DFT results

crystal; symmetry; case; theory; calculated band gap [eV]
(010) O4TiV surface; P21/m, monoclinic; 9.2 Å thick film; HISS; 3.6
(110) Ba2CaSr surface; P4mm, tetragonal; 6.8 Å thick film; HSE; 0.0
(001) Ga2Os surface; Fddd, orthorhombic; 10.9 Å thick film; HSE; 0.0
(10-11) In4MgNi2 surface; R-3m, rhombohedral; 3.7 Å thick film; HSE12s; 0.0